First-principles data

## orthorhombic K₂OsO₄ (Amm2, #38)
r2SCAN results
computed lowest direct bandgap: 1.33 eV

## cubic Rh₈Hg₃Zn₃Sn₂ (Pm3̄m, #221)
r2SCAN results
total magnetic moment per atom: 0.0 Bohr magnetons per atom

## T′-Nd₂CuO₄ (I4/mmm, #139)
r2SCAN results
remark: 4f moments left out
total magnetic moment per atom: 0.0 Bohr magnetons per atom

## MnF4 (P-1)
HSE06 results
E_form: -2.3 eV per atom
measured: MnF4 (phase not stated): formation enthalpy -1108 kJ/mol (298 K)

## ramsdellite MnO2 (Pnma)
r2SCAN results
volumetric mass density: 4.88 g/cm3
energy above the convex hull of competing phases: 9 meV atom⁻¹
energy of cohesion: 4.97 eV per atom
measured: density 4.874 g/cm³ (ramsdellite, from unit cell); MnO2 (phase not stated): cohesive energy 1299.1 kJ/mol, or 4.4881 eV per atom (298.15 K, atomisation enthalpy at 298 K)

## TiOF2 (I4122), element: K
r²SCAN+U results
abs(ΔV)/number of K atoms inserted: 7.9 Å^3
V_avg for K intercalation: 2.89 V
K intercalation capacity: 60 mAh/g

## monoclinic Sm₄N₂S₃ (C2/m, #12)
PBE results
volumetric mass density: 5.82 g/cm3
energy above the convex hull of competing phases: -33 meV atom⁻¹

## W2CoB2 (Immm)
r²SCAN+rVV10 results
E_form: -0.4 eV per atom

## hexagonal Li₂SrTiO₄ (P6₃cm, #185)
HSE06 results
total magnetic moment per atom: 0.0 Bohr magnetons per atom

## hexagonal KNbS₂ (P6₃/mmc, #194)
HSEsol results
E_form: -1.4 eV per atom

## orthorhombic CoBeB (Pmn2₁, #31)
PBEsol results
E_form: -0.1 eV per atom

## orthorhombic Na₂Te₂O₇ (Imma, #74)
r2SCAN results
cell volume per atom: 12 Å³ per atom

## orthorhombic CrMoCl₆ (Fdd2, #43)
r²SCAN+U+rVV10 results
total magnetic moment per atom: 0.8 Bohr magnetons per atom

## Cs2KAuF6 (P4/mmm)
r²SCAN+rVV10 results
cell volume per atom: 20 Å³ per atom

## orthorhombic FrCsTe (Pnma, #62)
r²SCAN+rVV10 results
E_form: -1.2 eV per atom

## trigonal CdSO₄ (P3₁21, #152)
r2SCAN results
shear modulus μ: 26.7 GPa
Young's modulus: 66 GPa